[r²SCAN] BeAgVO4 (I-4): volume = 12.9 Å³ per atom
[GAM] CdI2-type VI2 (P-3m1), +3% uniaxial strain parallel to [1-100]: net moment = 1.00 μB per atom
[N12] RbCaH2F (P4/mmm): bulk modulus = 32 GPa
[rSCAN] YPdGa2 (R-3m) (remark: doubtful: it includes the strain energy of another functional's geometry): energy of formation = -0.80 eV per atom
[GGA-PBEsol] CaMg2Al2Se6 (P1): energy of formation = -1.10 eV per atom
[AM05+SOC] hexagonal FeGe (P6/mmm), -3% biaxial strain in the (10-10) plane: density of states within about 0.2 eV of the Fermi level = 0.905 states/eV per atom, largest spin moment on one atom = 1.412 μB, largest orbital moment on one atom, in size = 0.049 μB [measured: unstrained FeGe (hexagonal, P6/mmm): ordered moment = 1.67 μB (for Fe, 4.2 K)]
[r²SCAN] SiO2 (C2): calculated band gap = 6.36 eV [measured: SiO2 (phase not stated): band gap = 9.0 eV (indirect)]
[MS-B86bl] V3Zn (Cmmm): energy of formation = -0.04 eV per atom
[GGA-PBEsol] KCuAl2Se4 (I-4): hole mass (harmonic mean over directions) = 1.380 m_e, shear modulus (Hill average) = 6.21 GPa, Young's modulus (Hill average) = 17.69 GPa, elastic constant C11 = 80.28 GPa, elastic constant C12 = 47.42 GPa
[GGA-PBEsol] Ag2Si (R-3m): bulk modulus = 109 GPa
[GGA-PBEsol] ordered Ta0.25Nb0.75Cr2 (P-4m2): bulk modulus = 250 GPa
[HSE06] MgS (R3m): calculated band gap = 4.53 eV
[CHGNet 0.3.0 (machine-learned potential)] alpha-NaFeO2-type SrHfN2, (0001) biaxial strain, ε = -2%: volume = 13.9 Å³ per atom
[PET-OMAD-S (machine-learned potential)] CsLiTeBr6 (P312): elastic constant C44 = 5.34 GPa, highest zone-centre vibration of the computed cell = 258.9 cm⁻¹, Poisson's ratio (Hill average) = 0.325, longitudinal speed of sound in a polycrystal = 2.149 km/s, transverse speed of sound in a polycrystal = 1.094 km/s, elastic Debye temperature = 108.8 K
[MACE-MPA-0 (machine-learned potential)] BaAuZn2Ga (I4mm): energy of formation = -0.42 eV per atom
[LDA] FeNi5 (P4/mmm): density of states within about 0.2 eV of the Fermi level = 1.372 states/eV per atom, spin polarisation near the Fermi level = -71.86 %, largest spin moment on one atom = 2.576 μB